DFT results

Calculations on AcTeI (space group Pmmn) with r²SCAN+rVV10 yield a minimum Ac–I interatomic distance of 3.29 Å and a minimum Ac–Te interatomic distance of 3.29 Å.
With DFT-r2SCAN, we obtain for TbGa (space group Cmcm) a Ga–Ga nearest-neighbor distance of 2.60 Å and a minimum Tb–Ga interatomic distance of 3.06 Å.
Calculations on Fr$_{3}$PuF$_{7}$ (space group Cm) with DFT-r2SCAN yield a minimum Pu–F interatomic distance of 2.20 Å and a minimum Fr–F interatomic distance of 2.89 Å.
With DFT-r2SCAN, we obtain for CaPd$_{2}$Si (space group Pnma) a minimum Pd–Si interatomic distance of 2.48 Å and a minimum Ca–Pd interatomic distance of 2.92 Å.
With r²SCAN+rVV10, we obtain for C$_{8}$H$_{16}$CdCl$_{4}$N$_{6}$ (space group P$\bar{1}$) a minimum N–H interatomic distance of 1.03 Å, a minimum C–H interatomic distance of 1.09 Å, a N–N nearest-neighbor distance of 1.30 Å, a minimum C–N interatomic distance of 1.32 Å, a minimum H–Cl interatomic distance of 2.19 Å and a minimum Cd–Cl interatomic distance of 2.54 Å.
With DFT-r2SCAN, we obtain for CePtSi$_{2}$ (space group Cmcm) a minimum Pt–Si interatomic distance of 2.41 Å and a minimum Ce–Si interatomic distance of 3.18 Å.
Calculations on La$_{4}$MgAl$_{2}$ (space group R$\bar{3}$m) with DFT-r2SCAN yield a minimum La–Al interatomic distance of 3.17 Å and a minimum La–Mg interatomic distance of 3.39 Å.
With DFT-r2SCAN, we obtain for La$_{2}$Au$_{2}$Zn (space group P4/mbm) an Au–Au nearest-neighbor distance of 2.91 Å, a minimum La–Au interatomic distance of 3.00 Å and a minimum Au–Zn interatomic distance of 3.16 Å.